First-principles data

[r2SCAN] In2Au2SrBa (space group P-3m1): average Bader charge of Ba = 1.29 e, average Bader charge of Sr = 1.39 e, average Bader charge of Au = -1.28 e, average Bader charge of In = -0.06 e